Calculated properties

Compound & Space group & Method & Remark & Maximum zone-center phonon frequency (no LO-TO splitting) [cm-1] \\
\hline
Ba$_{3}$Mg$_{2}$Cu$_{2}$Bi$_{4}$ & P$\bar{3}$m1 & DFT-PBEsol & without LO-TO splitting & 232 \\
SrZn$_{7}$O$_{8}$ & P3m1 & rigid-ion Morse (force field) & without LO-TO splitting & 683 \\
Ti3GaC & Pm-3m & SevenNet-l3i5 (machine-learned potential) & without LO-TO splitting & 595 \\
Ca$_{4}$S$_{3}$ & R$\bar{3}$m & PET-OMat-S (machine-learned potential) & without LO-TO splitting & 277 \\
Rh$_{3}$Zn$_{2}$As & P$\bar{3}$m1 & PET-OMAD-S (machine-learned potential) & without LO-TO splitting & 231 \\
C$_{18}$H$_{8}$N$_{4}$O$_{2}$ & C2/m & r2SCAN+D3(BJ) & without LO-TO splitting & 3190 \\
MoCo$_{2}$Al & Fm$\bar{3}$m & EAM (force field) & without LO-TO splitting & 284 \\
Rb$_{2}$Sn$_{2}$SbBi & P3m1 & SevenNet-l3i5 (machine-learned potential) & without LO-TO splitting & 124 \\
MgTi$_{4}$Co$_{5}$ & P4/mmm & SevenNet-0 (machine-learned potential) & without LO-TO splitting & 300 \\
AuGaTe$_{2}$ & I4/mcm & DFT-PBEsol & without LO-TO splitting & 194 \\
NpGa2 & Fd-3m & DFT-r2SCAN & doubtful; without LO-TO splitting & 226 \\
C7H4F2Se & P21/m & HSE06+D3 & without LO-TO splitting & 3208 \\
hafnium ditelluride & P$\bar{3}$m1 & DFT-r2SCAN & without LO-TO splitting & 179 \\
Ti$_{5}$C$_{4}$O & R$\bar{3}$m & DFT-PBEsol & without LO-TO splitting & 709 \\
LuNdO$_{2}$ & R$\bar{3}$m & SevenNet-0 (machine-learned potential) & without LO-TO splitting & 491 \\
In$_{7}$GaTe$_{3}$Se$_{5}$ & P3m1 & MACE-MPA-0+D3(BJ) (machine-learned potential) & without LO-TO splitting & 234 \\
Ni$_{4}$PtAl$_{3}$ & P4/mmm & PET-OMat-S (machine-learned potential) & without LO-TO splitting & 405 \\
tetragonal Sr2CaPBi & P4/mmm & SOGGA & without LO-TO splitting & 348 \\
CrZn$_{3}$ & I4/mmm & DFT-PBEsol & without LO-TO splitting & 243 \\
VNb9 & P4/mmm & MACE-MPA-0 (machine-learned potential) & without LO-TO splitting & 219 \\
PdAgGa$_{2}$ & P4/mmm & HSE03 & without LO-TO splitting & 177 \\
NpSbSe & P4/nmm & DFT-PBEsol & without LO-TO splitting & 173 \\
Ba$_{6}$SiGeO$_{2}$ & P4/mmm & DFT-HSE06 & without LO-TO splitting & 322 \\
NbPdSi & Imma & MACE-MPA-0 (machine-learned potential) & without LO-TO splitting & 431 \\